{"compound": "TaNi3", "space_group": "Pmmn", "system": "(100) surface, 4.2 Å film", "method": "optB88-vdW", "remark": "doubtful: it includes the strain energy of another functional's geometry", "E_surf [J/m^2]": 2.44}